First-principles data

crystal; symmetry; method; result
orthorhombic Mn2TiO5; Cmcm; r²SCAN+U; "largest local moment 3.28 μ_B; saturation magnetization 0.00 T; energetic preference for ferromagnetism over the lowest-lying alternative ordering -31 meV per magnetic atom"
cubic ScNi4Ge; F-43m; r²SCAN; V/N 12.6 Å^3/atom
Ga4Al2O9; C2/m; HSE; computed electronic band gap 4.69 eV
triclinic Mg3Zn8SiTe12; P1; HSEsol; "computed fundamental gap including spin–orbit effects 1.36 eV; mass density 5.08 g/cm3; E_hull (compound itself excluded from the hull) 86 meV atom⁻¹"